Calculated properties

rev-vdW-DF2 gives Al(CH3)3Cl(ads) on Ni(111) (remark: a bond is so stretched that an adsorbate may be little more than its pieces) a length of the Al–Cl bond in the adsorbed state of 2.27 angstrom.